formula & case & theory & remark & result \\
\hline
reaction cyclo[C(CHC)CHCHCHCH]* → CHCHCHC(CH)CHC* on Ru(0001) precovered with 3.9 O per nm² & cell cross-section 1.02 nm^2 & harmonic transition-state theory on r2SCAN+rVV10//rev-vdW-DF2 & the same calculation in rev-vdW-DF2 missed its lab check on clean surfaces' barriers; the layer rearranges into a higher form than its reference, and a lower one may exist & log10 of the forward rate constant in s⁻¹ at 200 °C 1.0; log10 of the forward rate constant in s⁻¹ at 300 °C 3.0; log10 of the forward rate constant in s⁻¹ at 400 °C 4.5; log₁₀ of the backward rate constant k_b (s⁻¹) at 300 °C 8.5 \\
MoO2Br2* → MoO2Br* + Br* on Mo(110) precovered with 7.1 CH3/nm² & cell cross-section 1.12 nm^2 & harmonic transition-state theory on RPBE//rev-vdW-DF2 & only an estimate, as no saddle converged; may be too fast, as any rise to the separated fragments isn't counted & log10 of the forward rate constant in s⁻¹ at 200 °C 6.9; log10 of the forward rate constant in s⁻¹ at 300 °C 7.9; log10 of the forward rate constant in s⁻¹ at 400 °C 8.5; log10 of the reactive sticking probability at 300 °C, assuming no blocking by the layer -7.3 \\